Simulation summary

Crystal & Space group & System & Method & Remark & Result \\
\hline
Ti4In & - & slab cut parallel to the (010) plane, ~8 Å slab cut parallel to {001} of the tetragonal parent structure, with Al occupying the outermost In sites & r2SCAN meta-GGA & - & density of states within about 0.2 eV of the Fermi level 0.852 states/eV per atom; spin polarisation near the Fermi level 35.63 %; largest spin moment on one atom 1.355 μB \\
Nb3W4Mo & P4mm & (110) surface, 6.7 Å film & HSEsol & - & density of states within about 0.2 eV of the Fermi level 0.797 states/eV per atom \\
FePd2Cu & I4/mmm & (100) surface, 9.7 Å film & TASK & - & density of states within about 0.2 eV of the Fermi level 0.510 states/eV per atom; spin polarisation near the Fermi level -64.33 %; largest spin moment on one atom 3.650 μB \\
CoAu5 & P4/mmm & - & HSE12s & - & density of states within about 0.2 eV of the Fermi level 0.241 states/eV per atom; spin polarisation near the Fermi level -14.25 %; largest spin moment on one atom 2.553 μB \\
Mo2GaC MAX phase & P63/mmc & (10-10) surface plane, 13.1 Å thick film & HISS & - & density of states within about 0.2 eV of the Fermi level 0.474 states/eV per atom \\
In5P2Sb3 & Immm & - & HISS & - & density of states within about 0.2 eV of the Fermi level 0.399 states/eV per atom \\
SrCa8Pd6 & R-3 & (11-20) surface plane, 8.6 Å thick film & rev-vdW-DF2 & - & density of states within about 0.2 eV of the Fermi level 0.321 states/eV per atom \\
KTl & - & (11-20) film, about 11 Å thick, with In for the outermost Tl & DFT (PBEsol) & - & density of states within about 0.2 eV of the Fermi level 0.566 states/eV per atom \\
TaMoAs2 & P-3m1 & (10-10) surface plane, 5.7 Å thick film & r²SCAN+SOC & - & density of states within about 0.2 eV of the Fermi level 0.764 states/eV per atom \\
tantalum dihydride & - & slab cut parallel to the (111) plane, ≈10-Å-thick layer & MS-B86bl & doubtful: the average over energy may be far from the value at the Fermi level itself, and can even change the other way & density of states within about 0.2 eV of the Fermi level 0.446 states/eV per atom \\
Sr2AgAl & P21/m & (010) surface plane, 7.0 Å thick film & HSE06 hybrid DFT & - & density of states within about 0.2 eV of the Fermi level 0.516 states/eV per atom \\
Ta2Mo & C2/m & - & HSEsol & - & density of states within about 0.2 eV of the Fermi level 0.705 states/eV per atom \\
RuCoNi & I4mm & - & r²SCAN+rVV10 & - & density of states within about 0.2 eV of the Fermi level 1.074 states/eV per atom; mean Fermi velocity 3.342 10⁵ m/s; spin polarisation near the Fermi level -13.82 %; largest spin moment on one atom 1.997 μB \\
YbAl2Ge2 & P-3m1 & (0001) surface plane, 13.5 Å thick film & HSE06 hybrid DFT & doubtful & density of states within about 0.2 eV of the Fermi level 0.057 states/eV per atom \\
Fe6Ga & R-3m & (0001) surface plane, 17.1 Å thick film & HISS & doubtful: the cells may be in different spin or electronic states, so their differences needn't come from the stated change & density of states within about 0.2 eV of the Fermi level 0.169 states/eV per atom; spin polarisation near the Fermi level 12.57 %; largest spin moment on one atom 3.368 μB \\
Rh2Ge & - & slab cut parallel to the (100) plane, approx. thickness 11 Å, Au instead of the outermost Rh & r2SCAN meta-GGA & - & density of states within about 0.2 eV of the Fermi level 0.707 states/eV per atom \\